Simulation summary

ZrSn3Se2S6 (C2/m) was studied in r²SCAN+D3(BJ), where its calculated band gap equals 0.76 eV.